Calculated properties

## monoclinic BrTe2ThTl in P21/m, monoclinic, (010) face, film thickness 8.9 Å
r2SCAN results
E_vac − E_VBM: 5.51 eV

## HfSSe in C2/c, sheet, 1 layer
rMS-RPBEl results
E_vac − E_VBM: 5.89 eV

## TaVMo2O11 in R3m, sheet, 1 layer
HSE06+D3 results
remark: doubtful
E_vac − E_VBM: 9.90 eV

## orthorhombic strontium cerium oxide (Sr2CeO4) in Pbam, orthorhombic, (100) face, film thickness 9.1 Å
r2SCAN+D3(BJ) results
E_vac − E_VBM: 5.10 eV

## tetragonal ordered Ba0.25Ca0.75Se in P4/mmm, tetragonal, (110) face, film thickness 12.2 Å
HSEsol results
E_vac − E_VBM: 4.95 eV

## Ga2SSe2 in Cm, (010) surface, 7.5 Å film
LDA results
E_vac − E_VBM: 5.96 eV

## orthorhombic scandium silver selenide (ScAgSe2) in P212121, orthorhombic, (001) face, film thickness 13.1 Å
optPBE-vdW results
E_vac − E_VBM: 6.08 eV

## NiTeO4 in Imma, (110) surface, 6.4 Å film
r2SCAN results
remark: not the ground state
E_vac − E_VBM: 6.18 eV

## Al2MnWO8 in Cmmm, (010) surface, 9.7 Å film
HISS results
E_vac − E_VBM: 8.85 eV

## MgYCuP2 in P3m1, (11-20) surface, 4.0 Å film
HSE06 results
E_vac − E_VBM: 4.62 eV

## PtTeSe4 in P-1, sheet, 1 layer
LDA results
E_vac − E_VBM: 5.46 eV

## trigonal cesium strontium manganese bromide (Cs2SrMnBr6) in P-3m1, trigonal, (10-10) face, film thickness 20.0 Å
r2SCAN results
E_vac − E_VBM: 5.36 eV

## tetragonal zirconium lead oxide (ZrPbO4) in I41md, tetragonal, (110) face, film thickness 4.9 Å
PBEsol results
E_vac − E_VBM: 7.67 eV

## monoclinic AsF6K in C2/m, monoclinic, (001) face, film thickness 12.6 Å
LDA results
E_vac − E_VBM: 9.81 eV

## alpha-cristobalite O2Si, (001) face, film thickness 8.8 Å
N12-SX results
E_vac − E_VBM: 9.24 eV
observed: O2Si (amorphous): ionisation energy = 9.4 eV

## orthorhombic Cl2LiO4Sb3 in Amm2, orthorhombic, (110) face, film thickness 7.5 Å
r2SCAN+rVV10 results
E_vac − E_VBM: 6.37 eV